First-principles data

- GaS2 (P-1, no. 2), nanosheet, 2L: vdW-DF-cx hole mass (harmonic mean over directions) 2.185 m_e
- Ca4Zn2N2BiSb (Pm, no. 6): HSE06 hole mass (harmonic mean over directions) 0.158 m_e, energy of mixing from Ca2ZnNBi and Ca2ZnNSb in the P21/m structure 1.177 meV/atom
- SbTeSe (C2/m): HSE06 (remark: doubtful) hole mass (harmonic mean over directions) 0.350 m_e
- ZnAlAsS (R3m, no. 160): PBEsol hole mass (harmonic mean over directions) 0.268 m_e, shear modulus (Hill average) 36.88 GPa, Young's modulus (Hill average) 94.58 GPa, elastic constant C11 128.7 GPa, elastic constant C12 46.94 GPa
- AgBC4P2N2 (Cmm2, no. 35): r2SCAN hole mass (harmonic mean over directions) 1.744 m_e
- RbKNa2Se2 (P4mm, no. 99): vdW-DF3-opt2 (remark: doubtful) hole mass (harmonic mean over directions) 1.205 m_e
- Hf3TiS5Se3 (Cm, no. 8), nanosheet, 2L: r²SCAN+D3(BJ) hole mass (harmonic mean over directions) 0.237 m_e
- MnAlSi (Pnma, no. 62): SCAN+rVV10 hole mass (harmonic mean over directions) 1.207 m_e